## pristine (010) surface of β-Ga<sub>2</sub>O<sub>3</sub>, ordered monolayer of the amine C4H11N (R-NH2 → RNH2*, R = butyl), coverage 4.37 molecules nm⁻², 3 per surface cell
rev-vdW-DF2 results
remark: this kind of calculation missed its lab check; includes a rearrangement of the surface
molecular layer thickness, taken as the vertical distance from the uncoated surface's top atom to the layer's top atom, H not counted: 5.2 Å

## bare Ir(111), ordered monolayer of the amine C12H27N (R-NH2 → RNH2*, R = dodecyl), 5.24 molecules per nm², 1 per cell
rev-vdW-DF2 results
remark: this kind of calculation missed its lab check
molecular layer thickness, taken as the vertical distance from the uncoated surface's top atom to the layer's top atom, H not counted: 17.3 Å

## bare (10-10) surface of GaN, ordered monolayer of the thiol C6H5F9S (R-SH → RS* + H*, R = 1H,1H,2H,2H-perfluorohexyl, H* on a surface anion), coverage 3.04 molecules nm⁻², 1 per surface cell
rev-vdW-DF2 results
remark: this kind of calculation missed its lab check
molecular layer thickness, taken as the vertical distance from the uncoated surface's top atom to the layer's top atom, H not counted: 8.6 Å

## bare wurtzite ZnO(10-10), ordered monolayer of the carboxylic acid C13H23F3O2 (R-COOH → RCOO* + H*, R = 12,12,12-trifluorododecyl, H* on a surface anion), 2.39 molecules per nm², 2 per cell
rev-vdW-DF2 results
remark: this kind of calculation missed its lab check
molecular layer thickness, taken as the vertical distance from the uncoated surface's top atom to the layer's top atom, H not counted: 10.3 Å

## bare MgO(100), ordered monolayer of the thiol C4H10S (R-SH → RS* + H*, R = butyl, H* on a surface anion), 3.79 molecules per nm², 1 per cell
rev-vdW-DF2 results
remark: this kind of calculation missed its lab check; protons moved, so the layer isn't quite the equation's product
molecular layer thickness, taken as the vertical distance from the uncoated surface's top atom to the layer's top atom, H not counted: 6.3 Å

## unmodified nickel (111), ordered monolayer of the phosphonic acid C11H25O3P (R-PO(OH)2 → RPO3H* + ½ H2, R = undecyl), coverage 3.21 molecules nm⁻², 1 per surface cell
rev-vdW-DF2 results
remark: this kind of calculation missed its lab check
molecular layer thickness, taken as the vertical distance from the uncoated surface's top atom to the layer's top atom, H not counted: 11.2 Å

## bare (110) surface of RuAl, ordered monolayer of the amine C6H7N (R-NH2 → RNH2*, R = phenyl), coverage 3.99 molecules nm⁻², 2 per surface cell
rev-vdW-DF2 results
remark: this kind of calculation missed its lab check; r2SCAN+rVV10's magnetism here may be an artefact
molecular layer thickness, taken as the vertical distance from the uncoated surface's top atom to the layer's top atom, H not counted: 4.8 Å

## bare Rh(111), ordered monolayer of the amine C8H19N (R-NH2 → RNH2*, R = octyl), 4.6 molecules per nm², 2 per cell
rev-vdW-DF2 results
remark: this kind of calculation missed its lab check
molecular layer thickness, taken as the vertical distance from the uncoated surface's top atom to the layer's top atom, H not counted: 10.2 Å

## Si(111), with one OH on each top Si atom, ordered monolayer of the aminosilane C16H37NSi (O-H* + R-SiMe2(NMe2) → O-SiMe2R* + HNMe2, R = dodecyl), coverage 2.61 molecules nm⁻², 1 per surface cell
rev-vdW-DF2 results
remark: this kind of calculation missed its lab check
molecular layer thickness, taken as the vertical distance from the uncoated surface's top atom to the layer's top atom, H not counted: 10.3 Å

## H-capped diamond(111), each top C atom bonded to exactly one H, ordered monolayer of the alkyne C6H10 (C-H* + R-C≡CH → C-CH=CHR*, R = butyl), coverage 5.21 molecules nm⁻², 2 per surface cell
rev-vdW-DF2 results
remark: this kind of calculation missed its lab check
molecular layer thickness, taken as the vertical distance from the uncoated surface's top atom to the layer's top atom, H not counted: 7.4 Å

## unmodified copper (100), ordered monolayer of the carboxylic acid C13H10O2 (R-COOH → RCOO* + ½ H2, R = biphenyl-4-yl), coverage 5.26 molecules nm⁻², 2 per surface cell
rev-vdW-DF2 results
remark: this kind of calculation missed its lab check
molecular layer thickness, taken as the vertical distance from the uncoated surface's top atom to the layer's top atom, H not counted: 11.0 Å

## bare SnO<sub>2</sub>(110) in the rutile structure, ordered monolayer of the carboxylic acid C7H5F9O2 (R-COOH → RCOO* + H*, R = 1H,1H,2H,2H-perfluorohexyl, H* on a surface anion), coverage 1.86 molecules nm⁻², 2 per surface cell
rev-vdW-DF2 results
remark: this kind of calculation missed its lab check; sensitive to the slab's thickness
molecular layer thickness, taken as the vertical distance from the uncoated surface's top atom to the layer's top atom, H not counted: 5.6 Å

## bare Ta(110), ordered monolayer of the alkyne C10H18 (R-C≡CH → RCC* + ½ H2, R = octyl), 4.35 molecules per nm², 1 per cell
rev-vdW-DF2 results
remark: this kind of calculation missed its lab check
molecular layer thickness, taken as the vertical distance from the uncoated surface's top atom to the layer's top atom, H not counted: 9.9 Å

## unmodified platinum (111), ordered monolayer of the phosphonic acid C12H11O3P (R-PO(OH)2 → RPO3H* + ½ H2, R = biphenyl-4-yl), coverage 4.28 molecules nm⁻², 2 per surface cell
rev-vdW-DF2 results
remark: this kind of calculation missed its lab check
molecular layer thickness, taken as the vertical distance from the uncoated surface's top atom to the layer's top atom, H not counted: 10.8 Å

## bare TiC(100), ordered monolayer of the carboxylic acid C13H26O2 (R-COOH → RCOO* + ½ H2, R = dodecyl), 5.36 molecules per nm², 1 per cell
rev-vdW-DF2 results
remark: this kind of calculation missed its lab check
molecular layer thickness, taken as the vertical distance from the uncoated surface's top atom to the layer's top atom, H not counted: 16.6 Å

## unmodified titanium (0001), ordered monolayer of the phosphonic acid C12H27O3P (R-PO(OH)2 → RPO3H* + ½ H2, R = dodecyl), coverage 3.85 molecules nm⁻², 2 per surface cell
rev-vdW-DF2 results
remark: this kind of calculation missed its lab check; r2SCAN+rVV10's magnetism here may be an artefact; a packing that reacted further is lower, so the layer may not last; without spin, though the layer may be magnetic
molecular layer thickness, taken as the vertical distance from the uncoated surface's top atom to the layer's top atom, H not counted: 13.6 Å

## 4H-SiC(0001) with one OH on every top-layer Si atom, ordered monolayer of the silanetriol C6H7F9O3Si (O-H* + R-Si(OH)3 → O-Si(OH)2R* + H2O, R = 1H,1H,2H,2H-perfluorohexyl), coverage 3.05 molecules nm⁻², 1 per surface cell
rev-vdW-DF2 results
remark: this kind of calculation missed its lab check; on the hexagonally stacked one of this polytype's two terraces; the silanes aren't cross-linked
molecular layer thickness, taken as the vertical distance from the uncoated surface's top atom to the layer's top atom, H not counted: 8.9 Å

## unmodified ruthenium (10-10), ordered monolayer of the thiol C12H26S (R-SH → RS* + ½ H2, R = dodecyl), coverage 3.49 molecules nm⁻², 2 per surface cell
rev-vdW-DF2 results
remark: this kind of calculation missed its lab check
molecular layer thickness, taken as the vertical distance from the uncoated surface's top atom to the layer's top atom, H not counted: 11.2 Å

## bare (110) surface of NiAl, ordered monolayer of the thiol C7H8S (R-SH → RS* + ½ H2, R = benzyl), coverage 3.46 molecules nm⁻², 2 per surface cell
rev-vdW-DF2 results
remark: this kind of calculation missed its lab check
molecular layer thickness, taken as the vertical distance from the uncoated surface's top atom to the layer's top atom, H not counted: 6.2 Å

## Ta-terminated (0001) face of θ-TaN, ordered monolayer of the carboxylic acid C7H6O2 (R-COOH → RCOO* + ½ H2, R = phenyl), coverage 3.84 molecules nm⁻², 2 per surface cell
rev-vdW-DF2 results
remark: this kind of calculation missed its lab check; a carboxylate has bent over, and binds through its carbon too; a ring has leant over, and binds through its carbons
molecular layer thickness, taken as the vertical distance from the uncoated surface's top atom to the layer's top atom, H not counted: 5.3 Å

## unmodified silver (111), ordered monolayer of the alcohol C4H10O (R-OH → RO* + ½ H2, R = butyl), coverage 3.97 molecules nm⁻², 2 per surface cell
rev-vdW-DF2 results
remark: this kind of calculation missed its lab check
molecular layer thickness, taken as the vertical distance from the uncoated surface's top atom to the layer's top atom, H not counted: 5.3 Å

## bare Al(111), ordered monolayer of the sulfonic acid C6H6O3S (R-SO3H → RSO3* + ½ H2, R = phenyl), 4.84 molecules per nm², 2 per cell
rev-vdW-DF2 results
remark: this kind of calculation missed its lab check
molecular layer thickness, taken as the vertical distance from the uncoated surface's top atom to the layer's top atom, H not counted: 7.0 Å

## bare tetragonal SrTiO3(001), SrO-ended, ordered monolayer of the thiol C6H6S (R-SH → RS* + H*, R = phenyl, H* on a surface anion), coverage 3.3 molecules nm⁻², 1 per surface cell
rev-vdW-DF2 results
remark: this kind of calculation missed its lab check
molecular layer thickness, taken as the vertical distance from the uncoated surface's top atom to the layer's top atom, H not counted: 5.4 Å

## bare (100) surface of TiN, ordered monolayer of the phosphonic acid C11H23O3P (R-PO(OH)2 → RPO3H* + ½ H2, R = undec-10-enyl), coverage 4.48 molecules nm⁻², 2 per surface cell
rev-vdW-DF2 results
remark: this kind of calculation missed its lab check
molecular layer thickness, taken as the vertical distance from the uncoated surface's top atom to the layer's top atom, H not counted: 13.5 Å